DFT results

formula & symmetry & case & method & remark & result \\
\hline
AlN & P63mc & Sn on N's site at the I2 stacking fault on (0001), defect charge of -1 & HSE06 on r2SCAN geometries & not checked against measurements & dopant segregation energy at the site closest to the fault plane, taken from the side of the polar fault with the lower dopant energy, negative values meaning segregation is favored -0.166 eV; minimum segregation energy over sites near the planar fault, for the side of the polar fault on which the defect has the lower energy, negative if bound to the fault -0.176 eV \\
CH2CH2OH adsorbed on Mo(110) precovered with 5.3 Br per nm² & - & 1.12 nm² cell & rev-vdW-DF2 & the layer rearranges into a higher form than its reference, and a lower one may exist & shortest C-Mo distance (adsorbate C, surface Mo) 2.36 angstrom; shortest H-Mo distance (adsorbate H, surface Mo) 2.09 angstrom; shortest O-Mo distance (adsorbate O, surface Mo) 2.20 angstrom; longest intra-adsorbate C-H bond length 1.14 angstrom; C-C bond length of the adsorbed species 1.51 angstrom; r(C–O) within the adsorbate 1.46 angstrom \\